DFT results

crystal & space group & system & functional & remark & result \\
\hline
B20 RhSi(2 0 1) surface & - & slab: large & BEEF-vdW, on RPBE's structures & - & BEEF-vdW hydrogen adsorption energy E_ads -0.20 eV \\
Th₂Au₂Cd(2 0 1) surface & #127 & - & BEEF-vdW, on RPBE's structures & - & BEEF-vdW hydrogen adsorption energy E_ads -0.68 eV; BEEF-vdW adsorption energy of CO -1.87 eV; ΔΔE_ads(H − CO) from DFT with BEEF-vdW 1.19 eV \\
SrAuGa6 & P4/mmm & (100) surface & BEEF-vdW, on RPBE's structures & relaxed again to a volume 8% larger than its try's & BEEF-vdW hydrogen adsorption energy E_ads -0.09 eV; BEEF-vdW oxygen adsorption energy E_ads -1.23 eV; BEEF-vdW adsorption energy difference (H minus O) 1.14 eV \\
Heusler Au₂ZrIn(1 1 0) surface & #225 & - & BEEF-vdW, on RPBE's structures & - & BEEF-vdW hydrogen adsorption energy E_ads 0.12 eV; BEEF-vdW adsorption energy of CO -1.26 eV; ΔΔE_ads(H − CO) from DFT with BEEF-vdW 1.38 eV \\
Ni₇GaAs₂(1 1 8) surface & #139 & - & BEEF-vdW, on RPBE's structures & - & BEEF-vdW hydrogen adsorption energy E_ads -0.69 eV; BEEF-vdW sulfur adsorption energy E_ads -1.97 eV; BEEF-vdW adsorption energy difference (H minus S) 1.28 eV \\
NiPdSi2 & Pmc21 & (110) surface, slab: large & BEEF-vdW, on RPBE's structures & - & BEEF-vdW hydrogen adsorption energy E_ads -0.52 eV; BEEF-vdW sulfur adsorption energy E_ads -1.395 eV; BEEF-vdW adsorption energy difference (H minus S) 0.88 eV \\
Sc₂Ni₃Ga₅(0 1 0) surface & #36 & - & BEEF-vdW, on RPBE's structures & - & BEEF-vdW hydrogen adsorption energy E_ads -0.23 eV; BEEF-vdW adsorption energy of CO -1.41 eV; ΔΔE_ads(H − CO) from DFT with BEEF-vdW 1.18 eV \\
SrNi2Ge2 & I4/mmm & (103) surface & BEEF-vdW, on RPBE's structures & - & BEEF-vdW hydrogen adsorption energy E_ads 0.04 eV; BEEF-vdW sulfur adsorption energy E_ads -1.51 eV; BEEF-vdW adsorption energy difference (H minus S) 1.54 eV \\
TaRuB(3 1 1) surface & #51 & slab: large & BEEF-vdW, on RPBE's structures & - & BEEF-vdW hydrogen adsorption energy E_ads -0.82 eV; BEEF-vdW nitrogen adsorption energy E_ads -1.78 eV; BEEF-vdW adsorption energy difference (H minus N) 0.967 eV \\
L12 FePd₃(1 1 1) surface & - & - & BEEF-vdW, on RPBE's structures & - & BEEF-vdW hydrogen adsorption energy E_ads -0.21 eV; BEEF-vdW oxygen adsorption energy E_ads 0.62 eV; BEEF-vdW adsorption energy difference (H minus O) -0.83 eV \\
orthorhombic W₂C(1 2 1) surface & - & slab: large & BEEF-vdW, on RPBE's structures & - & BEEF-vdW hydrogen adsorption energy E_ads -0.75 eV \\
MgWB & Cmcm & (010) surface & BEEF-vdW, on RPBE's structures & - & BEEF-vdW hydrogen adsorption energy E_ads -0.04 eV; BEEF-vdW adsorption energy of CO -1.06 eV; ΔΔE_ads(H − CO) from DFT with BEEF-vdW 1.02 eV \\
V₃CAs(1 3 0) surface & #63 & - & BEEF-vdW, on RPBE's structures & - & BEEF-vdW hydrogen adsorption energy E_ads -0.63 eV \\
W₂Al(1 1 0) surface & #139 & slab: large & BEEF-vdW, on RPBE's structures & - & BEEF-vdW hydrogen adsorption energy E_ads -0.69 eV \\
Nb₂C(011̄1) surface & #164 & - & BEEF-vdW, on RPBE's structures & - & BEEF-vdW hydrogen adsorption energy E_ads -1.33 eV; BEEF-vdW adsorption energy of OH -2.28 eV; ΔΔE_ads(H − OH) from DFT with BEEF-vdW 0.96 eV \\
Ti₄GeSi₇(0 1 0) surface & #2 & - & BEEF-vdW, on RPBE's structures & - & BEEF-vdW hydrogen adsorption energy E_ads -0.13 eV; BEEF-vdW sulfur adsorption energy E_ads -1.72 eV; BEEF-vdW adsorption energy difference (H minus S) 1.59 eV \\